[HSE06 + SOC] junction between CdMgS (Cd fraction 0.25) and ZnSe, (001) orientation, at the in-plane lattice constant of GaAs: CBO (ZnSe relative to Cd0.25Mg0.75S) = -0.112 eV, VBO (Cd0.25Mg0.75S relative to ZnSe) = -1.27 eV, calculated energy gap of Cd0.25Mg0.75S = 3.71 eV, calculated energy gap of ZnSe = 2.32 eV
[a dielectric-dependent hybrid + SOC] junction between LaAl0.75Sc0.25O3 and AgSbO3, (001) orientation, at the in-plane lattice constant of LaAl0.75Sc0.25O3 (remark: this method failed a lab check: barrier for electrons): CBO (AgSbO3 relative to LaAl0.75Sc0.25O3) = -4.13 eV
[HSE06 + SOC] junction between GaAsP (P fraction 0.4375) and In0.5625Ga0.4375As0.3125P0.6875, (110) orientation, at the in-plane lattice constant of GaAs: CBO (In0.5625Ga0.4375As0.3125P0.6875 relative to GaAs0.5625P0.4375) = -0.169 eV, VBO (GaAs0.5625P0.4375 relative to In0.5625Ga0.4375As0.3125P0.6875) = 0.0345 eV, calculated energy gap of GaAs0.5625P0.4375 = 1.59 eV, calculated energy gap of In0.5625Ga0.4375As0.3125P0.6875 = 1.46 eV
[a dielectric-dependent hybrid + SOC] junction between Ba0.5Ca0.5ZrO3 and Ba0.5Sr0.5Zr0.75Sn0.25O3, (001) orientation, at the in-plane lattice constant of La0.5Bi0.5In0.5Y0.5O3 (remark: this method failed a lab check: barrier for electrons): CBO (Ba0.5Sr0.5Zr0.75Sn0.25O3 relative to Ba0.5Ca0.5ZrO3) = 0.261 eV
[HSE06 + SOC] junction between GaAs0.5P0.25Sb0.25 and InP, (001) orientation, at the in-plane lattice constant of InP: CBO (InP relative to GaAs0.5P0.25Sb0.25) = -0.0734 eV, VBO (GaAs0.5P0.25Sb0.25 relative to InP) = 0.733 eV, calculated energy gap of GaAs0.5P0.25Sb0.25 = 0.724 eV, calculated energy gap of InP = 1.38 eV
[HSE06 + SOC] junction between SiGe (Ge fraction 0.03125) and Ge, (001) orientation, at the in-plane lattice constant of Si: CBO (Ge relative to Si0.96875Ge0.03125) = 0.385 eV, VBO (Si0.96875Ge0.03125 relative to Ge) = -1.03 eV, calculated energy gap of Si0.96875Ge0.03125 = 1.10 eV, calculated energy gap of Ge = 0.455 eV
[HSE06 + SOC] junction between AlAsP (P fraction 0.3125) and AlAs, (001) orientation, at the in-plane lattice constant of GaAs: CBO (AlAs relative to AlAs0.6875P0.3125) = 0.147 eV, VBO (AlAs0.6875P0.3125 relative to AlAs) = -0.105 eV, calculated energy gap of AlAs0.6875P0.3125 = 1.93 eV, calculated energy gap of AlAs = 1.97 eV
[HSE06 + SOC] junction between AlSb and InPSb (Sb fraction 0.5), (001) orientation, at the in-plane lattice constant of AlSb: CBO (InP0.5Sb0.5 relative to AlSb) = -0.967 eV, VBO (AlSb relative to InP0.5Sb0.5) = -0.0944 eV, calculated energy gap of AlSb = 1.54 eV, calculated energy gap of InP0.5Sb0.5 = 0.482 eV
[HSE06 + SOC] junction between CdSe and ZnMgTe (Zn fraction 0.5625), (110) orientation, at the in-plane lattice constant of ZnTe: CBO (Zn0.5625Mg0.4375Te relative to CdSe) = 1.52 eV, VBO (CdSe relative to Zn0.5625Mg0.4375Te) = -0.585 eV, calculated energy gap of CdSe = 1.38 eV, calculated energy gap of Zn0.5625Mg0.4375Te = 2.32 eV
[a dielectric-dependent hybrid + SOC] BaSnO3/Ba0.5Pb0.5SnO3 on BaSnO3(001) (remark: this method failed a lab check: barrier for electrons): CBO (Ba0.5Pb0.5SnO3 relative to BaSnO3) = 0.283 eV
[HSE06 + SOC] junction between InGaAs (In fraction 0.5) and In0.875Al0.125As0.8125P0.1875, (001) orientation, at the in-plane lattice constant of InP: CBO (In0.875Al0.125As0.8125P0.1875 relative to In0.5Ga0.5As) = 0.0745 eV, VBO (In0.5Ga0.5As relative to In0.875Al0.125As0.8125P0.1875) = 0.0512 eV, calculated energy gap of In0.5Ga0.5As = 0.652 eV, calculated energy gap of In0.875Al0.125As0.8125P0.1875 = 0.778 eV
[HSE06 + SOC] junction between SiGe (Ge fraction 0.15625) and SiGe (Ge fraction 0.75), (001) orientation, at the in-plane lattice constant of Si0.25Ge0.75: CBO (Si0.25Ge0.75 relative to Si0.84375Ge0.15625) = 0.568 eV, VBO (Si0.84375Ge0.15625 relative to Si0.25Ge0.75) = -0.321 eV, calculated energy gap of Si0.84375Ge0.15625 = 0.678 eV, calculated energy gap of Si0.25Ge0.75 = 0.925 eV
[HSE06 + SOC] junction between Al0.625Ga0.375As0.25Sb0.75 and AlAsSb (Sb fraction 0.375), (110) orientation, at the in-plane lattice constant of InP: CBO (AlAs0.625Sb0.375 relative to Al0.625Ga0.375As0.25Sb0.75) = -0.00379 eV, VBO (Al0.625Ga0.375As0.25Sb0.75 relative to AlAs0.625Sb0.375) = 0.550 eV, calculated energy gap of Al0.625Ga0.375As0.25Sb0.75 = 1.02 eV, calculated energy gap of AlAs0.625Sb0.375 = 1.57 eV
[HSE06 + SOC] In0.75Al0.25As0.75P0.25/In0.375Al0.625As on InP(110): CBO (In0.375Al0.625As relative to In0.75Al0.25As0.75P0.25) = 0.328 eV, VBO (In0.75Al0.25As0.75P0.25 relative to In0.375Al0.625As) = 0.105 eV, calculated energy gap of In0.75Al0.25As0.75P0.25 = 1.13 eV, calculated energy gap of In0.375Al0.625As = 1.56 eV
[HSE06 + SOC] junction between GaSb and AlAsSb (Sb fraction 0.9375), (001) orientation, at the in-plane lattice constant of GaSb: CBO (AlAs0.0625Sb0.9375 relative to GaSb) = 0.419 eV, VBO (GaSb relative to AlAs0.0625Sb0.9375) = 0.493 eV, calculated energy gap of GaSb = 0.589 eV, calculated energy gap of AlAs0.0625Sb0.9375 = 1.50 eV
[HSE06 + SOC] junction between MgTe and HgCdTe (Hg fraction 0.125), (001) orientation, at the in-plane lattice constant of MgTe: CBO (Hg0.125Cd0.875Te relative to MgTe) = -1.20 eV, VBO (MgTe relative to Hg0.125Cd0.875Te) = -0.798 eV, calculated energy gap of MgTe = 3.00 eV, calculated energy gap of Hg0.125Cd0.875Te = 1.00 eV
[a dielectric-dependent hybrid + SOC] junction between BaSn0.75Ti0.25O3 and KNbO3, (001) orientation, at the in-plane lattice constant of SrHfO3 (remark: this method failed a lab check: barrier for electrons): CBO (KNbO3 relative to BaSn0.75Ti0.25O3) = -1.01 eV
[HSE06 + SOC] junction between InGaAs (In fraction 0.3125) and In0.125Ga0.875As0.875Sb0.125, (001) orientation, at the in-plane lattice constant of GaAs: CBO (In0.125Ga0.875As0.875Sb0.125 relative to In0.3125Ga0.6875As) = 0.125 eV, VBO (In0.3125Ga0.6875As relative to In0.125Ga0.875As0.875Sb0.125) = -0.127 eV, calculated energy gap of In0.3125Ga0.6875As = 0.878 eV, calculated energy gap of In0.125Ga0.875As0.875Sb0.125 = 0.877 eV
[HSE06 + SOC] junction between AlGaAs (Al fraction 0.1875) and SiGe (Ge fraction 0.90625), (110) orientation, at the in-plane lattice constant of Ge (remark: this method failed a lab check: barrier for electrons): CBO (Si0.09375Ge0.90625 relative to Al0.1875Ga0.8125As) = -0.113 eV
[a dielectric-dependent hybrid + SOC] junction between KTaO3 and LaAl0.5Sc0.5O3, (001) orientation, at the in-plane lattice constant of SrTiO3 (remark: this method failed a lab check: barrier for electrons): CBO (LaAl0.5Sc0.5O3 relative to KTaO3) = 2.73 eV
[HSE06 + SOC] junction between AlGaAs (Al fraction 0.125) and GaAsP (P fraction 0.8125), (001) orientation, at the in-plane lattice constant of GaAs: CBO (GaAs0.1875P0.8125 relative to Al0.125Ga0.875As) = 0.0501 eV, VBO (Al0.125Ga0.875As relative to GaAs0.1875P0.8125) = 0.144 eV, calculated energy gap of Al0.125Ga0.875As = 1.44 eV, calculated energy gap of GaAs0.1875P0.8125 = 1.63 eV
[HSE06 + SOC] junction between GaAs and GaP, (001) orientation, at the in-plane lattice constant of Al0.5Ga0.5P: CBO (GaP relative to GaAs) = -0.00127 eV, VBO (GaAs relative to GaP) = 0.705 eV, calculated energy gap of GaAs = 1.48 eV, calculated energy gap of GaP = 2.18 eV
[HSE06 + SOC] junction between GaAs0.5625P0.375Sb0.0625 and In0.125Al0.6875Ga0.1875P, (001) orientation, at the in-plane lattice constant of GaP: CBO (In0.125Al0.6875Ga0.1875P relative to GaAs0.5625P0.375Sb0.0625) = -0.376 eV, VBO (GaAs0.5625P0.375Sb0.0625 relative to In0.125Al0.6875Ga0.1875P) = 0.987 eV, calculated energy gap of GaAs0.5625P0.375Sb0.0625 = 1.50 eV, calculated energy gap of In0.125Al0.6875Ga0.1875P = 2.11 eV
[HSE06 + SOC] junction between SiGe (Ge fraction 0.46875) and Ge, (001) orientation, at the in-plane lattice constant of Ge: CBO (Ge relative to Si0.53125Ge0.46875) = 0.373 eV, VBO (Si0.53125Ge0.46875 relative to Ge) = -0.303 eV, calculated energy gap of Si0.53125Ge0.46875 = 0.646 eV, calculated energy gap of Ge = 0.716 eV